Computed values

Task: estimate the hybrid DFT (HSE06) result for La,Sc-codoped polar orthorhombic (Pca2_1) HfO2 with La on 6.25% and Sc on 6.25% of the cation sites and compensating vacancies on 3.12% of the O sites (fully relaxed, single Hf28La2Sc2O62 SQS).
Answer: εr^S (static, mean) 22.0, static k value along the long a-axis at fixed strain 19.8, static dielectric tensor component ε22 at constant strain 22.2 and εc at fixed strain (static, polar axis) 24.1

Task: estimate the TASK result for a near-interface C_Si defect in SiO2/4H-SiC(1-100) (site coordinated to 4 C in the 4H-SiC layer, at a distance of 2.0 Å from interface 1) (remark: one site in one model; the same calculation in HSE06 missed its lab check).
Answer: disproportionation energy U_eff for 2 D^q → D^(q+1) + D^(q−1), q = 0 2.02 eV and disproportionation energy U_eff for 2 D^q → D^(q+1) + D^(q−1), q = -1 0.76 eV

Task: estimate the r2SCAN-D4//PBE0-D3(BJ) result for the gas-phase reaction Y(OtBu)3 → Y(OH)(OtBu)2 + Me2C=CH2 (remark: not checked against measurements).
Answer: reaction enthalpy at 298 K 68.4 kJ mol⁻¹

Task: estimate the r2SCAN+rVV10 result for the ligand transfer O* + NbF5 → O-NbF4* + F*, which hands F to a top Hf atom (originally bonded to 6 O) on uncovered monoclinic HfO2 (-111) (periodic surface cell, 1.31 nm² in area) (remark: not checked against measurements; a higher saddle may lie on the way).
Answer: barrier height measured from the adsorbed state 0.45 eV, energy of the TS referenced to the separated reactants -3.05 eV and activation energy of the reverse reaction 0.41 eV